Q: What does DFT-PBEsol give for the band of the bend of OH bonded to two Hf (the 2nd highest in wavenumber of 4 such; one mode per cell) at the reacting site after the step O-H* + SiMe3(NMe2) → O-SiMe3* + HNMe2 on hydroxylated monoclinic HfO2(-111), with 2.3 terminal OH and 2.3 bridging OH per nm² (1.3 nm² cell) (remark: not checked against measurements; the product may have lower forms; rough, from few k-points)?
A: The infrared band strength per cell, summed over the two in-plane axes is 120 km/mol.

Q: What does RPBE on r2SCAN geometries give for solute Fe atoms in titanium disilicide (TiSi2) in Fddd, No. 70 (element-rich limits at μi = μi(pure element) or where a vacancy formation energy reaches zero, other compounds neglected) (remark: the same calculation in r2SCAN missed its lab check; this route is in doubt)?
A: The Q (V_Ti mechanism, equilibrium, Ti-rich, from the most stable site) is 7.97 eV and the equilibrium activation energy for diffusion by the Ti vacancy mechanism, relative to its most stable site (Si-rich limit) is 5.53 eV.

Task: estimate the ωB97X-D3(BJ) result for gaseous ZrOF⁺ (singlet, cation of: fluorooxozirconium).
Answer: Hirshfeld charge q(Zr) 1.54 e, Hirshfeld charge q(O) -0.33 e and Hirshfeld charge q(F) -0.20 e

Task: estimate the DFT-HSE06 result for wurtzite AlN with 20.8% Sc on the cation sublattice (cell and ions relaxed to zero stress, one Al38Sc10N48 SQS cell, single ferroelectric domain).
Answer: e33 2.08 C/m², e31 -0.69 C/m², e15 -0.28 C/m² and substrate-clamped piezoelectric coefficient (e31,f) -1.67 C/m²

Task: estimate the PBEsol ΔSCF on r2SCAN+rVV10 geometries result for a surface Al atom (bonded to 6 Ni and 4 Al, and to I of the adsorbate; 0.1 Å below the adsorbate-free surface's top heavy atom; one of 4 alike) beside reacted SiI4 (split into Si (on Al and Ni) and 4 × I (on Al and Ni)) on clean (110)-oriented NiAl surface (surface coverage 1.08 nm⁻²) (remark: its lab check passed, but had no case like this; other products may be lower).
Answer: XPS chemical shift of Al 2p3/2 from the substrate component 0.28 eV

Q: What does DLPNO-CCSD(T)/CBS//B3LYP-D4 plus ωB97M-V/SMD solvation with no outer waters give for [Au(H2O)4]³⁺ + C3H4N2 ⇌ [Au(C3H4N2)(H2O)3]³⁺ + H2O in water (ligand, in any protonation state: imidazole) (remark: the same calculation in ωB97M-V/SMD missed its lab check; the method's mean absolute error on like measurements is 9.5 log units)?
A: The log10 of the stability constant at 25 °C is 22.2.

Q: What does scalar-relativistic r2SCAN give for the isolated neutral Sc–Cr diatomic system (lowest state found, impact parameter b = 0, vs. Ecm) (remark: not checked against measurements)?
A: The r_min at 1 eV is 1.622 angstrom, the r_min at 3 eV is 1.508 angstrom, the r_min at 10 eV is 1.337 angstrom, the r_min at 30 eV is 1.139 angstrom, the r_min at 100 eV is 0.901 angstrom and the r_min at 300 eV is 0.692 angstrom.

Task: estimate the DFT-PBEsol result for Cu4 cluster adsorbed on clean alpha-Al2O3(0001) (lowest-energy structure found, unreacted with the surface) (remark: the same calculation in r2SCAN+rVV10 missed its lab check; the flat form isn't level).
Answer: Eb/n relative to isolated adatoms (positive = attractive) 1.41 eV, dissociation energy for loss of one atom as an isolated adatom 2.08 eV, energy per metal atom referenced to the bulk phase of the metal 1.47 eV, average energy per atom needed to remove all atoms of the cluster from the surface to vacuum as free atoms 2.61 eV and reaction energy for dissociation into adsorbed fragments of 2 and 2 atoms 1.10 eV

Q: What does PBEsol + non-self-consistent spin-orbit coupling on rescaled r2SCAN geometries give for an unsupported 0.67-nm-thick nanosheet with (110) faces, made of molybdenum (Mo) in Im-3m, No. 229 (thickness 3 ML, temperature 300 K, current direction [1-1-1]) (remark: not checked against measurements)?
A: The ballistic Landauer conductance per width is 13.8 G₀/nm, the Sharvin conductance per unit area is 1.61 ×10¹⁵ S/m², the per-area ballistic conductance ratio (G/A)/(G/A)_bulk is 1.26 and the (σ/τ)/(σ/τ)_bulk at equal constant τ is 1.01.

Q: What does DD-RSH-CAM + a hydrogenic model with r2SCAN's band mass give for Si_Ga in wurtzite gallium nitride (remark: this method missed its lab check)?
A: The (+/0) donor level above the valence band is 3.61 eV and the (+/0) donor level below the conduction band is 0.03 eV.
Measurements on GaN (P63mc) find a defect level below the conduction band of 17 meV (for Si, donor, activation energy, approximate) and a defect level below the conduction band of 17 meV (for Si, donor on Ga site, at donor concentration 3e17 cm-3).

Q: What does ωB97M-V//ωB97X-D3(BJ) give for SiCl(NH2)⁻(g) → SiCl⁻(g) + NH2(g) (remark: not checked against measurements)?
A: The energy of dissociation at 0 K is 3.53 eV.

Task: estimate the DFT-r2SCAN result for an O atom (bonded to 2 In and 2 Ga; 2.58 Å from the defect) at an O vacancy holding one H (charge +1; as H on metal; the missing O was bonded to 1 In, 1 Ga and 1 Zn; nearest metals Ga at 2.0 Å, In at 2.3 Å, Zn at 2.5 Å, Ga at 2.8 Å and Ga at 3.2 Å) in glassy InGaZnO4 (remark: not checked against measurements; a learned potential made the glass; without the cell's charged background, about 0.2 eV higher per unit of positive charge; with the core hole its sign may differ).
Answer: ΔEB(O 1s, initial state) with respect to the pristine-film O average 0.60 eV and ΔEB(O 1s, initial state) with respect to the same site in the defect-free cell 0.10 eV

Q: What does r2SCAN + a Boltzmann size-effect model give for AuAl in P21/m, No. 11 ((101) single crystal, transport along [010], fully diffuse surface scattering (p = 0)) (remark: not checked against measurements; its bulk resistivity comes from a calculation that missed its lab check)?
A: The 295 K resistivity of a 5 nm-thick film is 26.3 μΩ·cm, the 295 K resistivity of a 10 nm-thick film is 20.4 μΩ·cm and the 295 K resistivity of a 20 nm-thick film is 17.3 μΩ·cm.

Task: estimate the r2SCAN+rVV10 result for the etch step (*O)3SiF + CF2(g) → (*O)2SiF-CF2-*O (CF2 inserting into the Si-O back bond) on α-cristobalite SiO2(101) surface with a coverage of 4.9 F/nm² (simulation box with 1.63 nm² in-plane area) (remark: this method missed its lab check on barriers).
Answer: activation energy from the adsorbed state 0.52 eV, transition-state energy relative to the separated reactants 0.27 eV, ΔE‡_rev 1.01 eV and ΔE‡_overall (maximum of Ej − Ei with state j after state i) 0.52 eV

Q: What does r2SCAN+rVV10 give for AlCl3 adsorbate on the clean (110) surface of copper (not dissociated, surface concentration 0.93E14 cm-2)?
A: The Bader charge on the adsorbate (net, positive for electron loss) is -0.09 e and the work function shift upon adsorption is 0.31 eV.

Task: estimate the optB88-vdW//r2SCAN+rVV10 result for the reaction Ru(chd)(CO)3 → C9H7O3Ru* + H* (by C-H scission; Ru(chd)(CO)3 = tricarbonyl(1,3-cyclohexadiene)ruthenium) at a full inhibitor layer of ethanol (bound by EtOH → C2H5O* + ½ H2; 5.7 per nm²) on bare Ru(0001) (1.57 nm² cell) (remark: not checked against measurements; an unconfirmed saddle; the inhibitors move aside, over an unknown barrier).
Answer: transition-state energy relative to the separated reactants 1.21 eV, activation barrier from the adsorbed state 1.82 eV and increase in TS energy caused by the inhibitor, relative to the uninhibited surface, each at its best site 3.35 eV

Q: What does r2SCAN+rVV10 give for Sc-doped polar orthorhombic Hf0.5Zr0.5O2 (Pca2₁) with Sc on 6.25% of cation sites and charge-compensating vacancies on 1.56% of O sites (one Hf15Zr15Sc2O63 quasi-random supercell as a single-domain (111) film, equibiaxial strain of 0%, Voigt axes set with 1 on the long axis and 3 on the polarization vector counted from the fluorite structure) (remark: not checked against measurements)?
A: The e33 is -1.24 C/m², the e31 is -1.29 C/m², the e32 is -1.49 C/m², the e15 is -0.19 C/m² and the e24 is 0.68 C/m².

Q: What does DFT-HSE06 give for As_Si in silicon-I (net charge +1 e)?
A: The direction-independent on-site spring constant k of arsenic is 13.0 eV/Å².

Task: estimate the DFT (LDA) result for monoclinic (P21/c) Hf0.5Zr0.5O2 with Te on 6.25% of the cation sites (stress-free, one quasi-random Hf15Zr15Te2O64 cell) (remark: not checked against measurements).
Answer: shortest edge length of the pseudo-cubic unit cell 5.090 angstrom, second-longest pseudocubic lattice parameter 5.163 angstrom and longest pseudocubic lattice parameter 5.264 angstrom

Task: estimate the DFT-r2SCAN result for the Σ3 (112)[1-10] symmetric tilt grain boundary in rock-salt TaC (remark: not checked against measurements).
Answer: W_sep referenced to bulk-cut surfaces after relaxation 4.62 J m⁻² and Griffith work of fracture of the perfect crystal on the boundary planes 6.76 J m⁻²

Task: estimate the PBE0-D3(BJ) result for the gas-phase reaction FeCpCl(CO)2 → FeCl(CO)2 + Cp (remark: not checked against measurements; a ground state's spin is unsure).
Answer: bond dissociation energy at 298 K (as an enthalpy) 246.7 kJ mol⁻¹ and ΔS of reaction at T = 298 K and p = 1 bar 239 J/(mol K)

Q: What does HSE06 ΔSCF on r2SCAN geometries give for a Zn atom (with a share of the trapped electrons; neighbours O at 1.92, 1.96 and 2.31 Å; nearest metal Ga at 2.60 Å; 1.61 Å from the defect) at an O vacancy (charge 0; the missing O was bonded to 1 Ga and 2 Zn; nearest metals Ga at 1.6 Å, Zn at 1.6 Å, Zn at 1.7 Å, Zn at 3.2 Å and Ga at 3.3 Å) in amorphous Ga-Zn oxide (Ga:Zn = 1:5) (remark: not checked against measurements; a learned potential made the glass)?
A: The EB(Zn 2p) − ⟨EB(Zn 2p, defect-free film)⟩ is 0.35 eV.

Q: What does HSE06 + Boltzmann transport with a constant relaxation time give for Rh3Ga5 in P-1, No. 2 (r2SCAN-optimized geometry with lattice parameters a < b < c) (remark: the same calculation in r2SCAN missed its lab check on Hall coefficients for a constant mean free path; a component's sign depends on the scattering that is assumed)?
A: The orientation-averaged normal Hall coefficient at 295 K (low field, negative for n-type conduction) is 35.3 ×10⁻¹⁰ m³/C.

Task: estimate the ωB97M-V//r2SCAN+rVV10 result for the reaction AlCl2* + F* + HCl(g) → AlCl3* + HF(g) at a top Al atom (originally bonded to 5 F) on α-AlF3(01-12) at its fivefold site (1.92 nm² cell) (remark: not checked against measurements; a state may be metastable).
Answer: energy of reaction for ligand uptake 1.68 eV

Q: What does DD-PBE0 give for oxygen vacancy in amorphous mixed In–Ga oxide, metal ratio In:Ga = 2:1 (30 sampled electron trap sites, EF at the CBM) (remark: a learned potential made the glass; not checked against measurements)?
A: The sites stable in the +2 charge state, as a share of all sites is 60 % and the sites stable in the 0 charge state, as a share of all sites is 40 %.

Task: estimate the DFT-HSE06 result for tetragonal (P42/nmc) ZrO2 with Y on 6.25% of the cation sites, Sc on 6.25% of the cation sites and compensating vacancies on 3.12% of the O sites (stress-free, one quasi-random Zr28Y2Sc2O62 cell) (remark: the same calculation in r2SCAN+rVV10 missed its lab check; the tetragonal cell is distorted, and is tetragonal only on average).
Answer: εr^S (static, mean) 30.2, smallest principal value of εr^S (static) 27.3, intermediate principal static dielectric constant at constant strain 27.6 and largest principal low-frequency dielectric constant, clamped (fixed strain) 35.8

Q: What does DFT-r2SCAN give for an Zn atom dissolved interstitially in amorphous Al2O3 (in the +1 charge state, mean over the most stable site of each cell) (remark: this method missed its lab check; a learned potential made the glass)?
A: The shortest Zn–X distance (X = any atom) is 2.01 angstrom.

Q: What does r2SCAN+rVV10 give for Co-doped polar orthorhombic HfO2 (Pca2₁) with Co on 3.12% of cation sites and charge-compensating vacancies on 1.56% of O sites (σ = 0, Hf31CoO63 SQS (one configuration), homogeneous P reversal through Pbcm, O anions traversing the metal planes) (remark: this method missed its lab check; real films switch at far lower fields)?
A: The forward-switching intrinsic Ec, from the steepest gradient of the energy–polarization path is 17.1 MV/cm and the intrinsic coercive field from the maximum slope of the switching path, backward is 17.1 MV/cm.

Q: What does DFT-r2SCAN give for Sn_Ti in rutile (titanium dioxide) (remark: this charge state isn't settled)?
A: The d_min(Sn–O), q = +1 is 2.03 angstrom and the Sn dopant offset from the lattice site at q = +1 is 0.01 angstrom.

Q: What does rev-vdW-DF2 give for the reaction 5 Al(C2H5)3(g) + 4 Ti(CH3)Cl3(g) → TiAl(s) + 4 Al(C2H5)2(CH3)(g) + 3 TiCl4(g) + 7/2 C2H4(g) + 7/2 C2H6(g) (remark: this method missed its lab check, putting depositions too far uphill)?
A: The electronic energy of reaction is -0.38 eV, the thermodynamic driving force as ΔG of reaction at 200 °C, each gas at 1 bar is -3.49 eV, the thermodynamic driving force as ΔG of reaction at 300 °C, each gas at 1 bar is -4.11 eV and the thermodynamic driving force as ΔG of reaction at 400 °C, each gas at 1 bar is -4.71 eV.

Q: What does harmonic transition-state theory on r2SCAN+rVV10//rev-vdW-DF2 give for the dissociation of adsorbed CH3O into adsorbed CH3 and O on the Al/Sc-terminated Al3Sc(111) surface (remark: the same calculation in rev-vdW-DF2 missed its lab check on barriers)?
A: The log10 k_fwd (s⁻¹) at 200 °C is 4.0, the log10 k_fwd (s⁻¹) at 300 °C is 5.8, the log10 k_fwd (s⁻¹) at 400 °C is 7.0 and the common logarithm of the rate constant of the back reaction in s⁻¹ per site, at 300 °C and unit coverages is -7.2.

Q: What does scalar-relativistic r2SCAN give for the isolated neutral N–As diatomic system (lowest-energy state found, μ > 0 for As(δ+) polarity)?
A: The dipole moment at a separation of 1.5 Å is 2.91 D.